* CHAgO2 (space group Pccn, No. 56): r2SCAN+rVV10 electric field gradient (EFG) Vzz at silver nuclei 13.6 ×10²¹ V/m², silver electric field gradient (EFG) asymmetry parameter 0.27, electric field gradient (EFG) Vzz at hydrogen nuclei 2.51 ×10²¹ V/m², hydrogen electric field gradient (EFG) asymmetry parameter 0.04, unsigned quadrupole coupling constant (QCC) of H 0.174 MHz, highest H NQR frequency 0.132 MHz
* Cl2CsF2Sc (space group P4/mmm, No. 123): r2SCAN+rVV10 Cs 5p orbital occupancy per atom 6.0, centre of gravity of the occupied Cs 5p states with respect to the top of the valence band -5.69 eV, Sc 3d orbital occupancy per atom 1.1, centre of gravity of the occupied Sc 3d states with respect to the top of the valence band -3.01 eV, Cl 3p orbital occupancy per atom 5.6, centre of gravity of the occupied Cl 3p states with respect to the top of the valence band -0.65 eV